r2SCAN+rVV10 gives a freestanding (1̄11)-oriented monoclinic ZrO₂ (P21/c) thin film with a thickness of 6 cation layers (no surface passivation, Al incorporated on Zr sites of the second cation layer from the top, 2 per 44 Å² cell along with 1 oxygen vacancy) (remark: this method missed its lab check; the doped film is only metastable with the dopants in the middle) an Al segregation energy ΔE_seg (mid-film reference, negative when energetically preferred) of -0.467 eV per Al.
one-shot HSE06 on r2SCAN+rVV10 orbitals and geometries gives a freestanding (1̄11)-oriented monoclinic HfO₂ (P21/c) thin film with a thickness of 6 cation layers (bare, doped with 1 Al for Hf and 1 F for O per 44 Å² cell, dopants in the second cation layer) (remark: the same calculation in r2SCAN+rVV10 missed its lab check) an Al segregation energy ΔE_seg (mid-film reference, negative when energetically preferred) of -0.309 eV per Al.